Within HSE, a Ru(i) center in diamond cubic silicon in Fd-3m (charge +1, spin 1/2, about D2d symmetry, nucleus: Si with 4 Si at 2.33 to 2.36 Å, 4.8 Å from the atom with the most spin, mean of 4 alike) (remark: the isotropic part lacks core polarization) is found to have a principal ²⁹Si hyperfine value (smallest in size) of 4.11 MHz, a principal ²⁹Si hyperfine value (middle in size) of 4.24 MHz and a principal ²⁹Si hyperfine value (largest in size) of 4.71 MHz.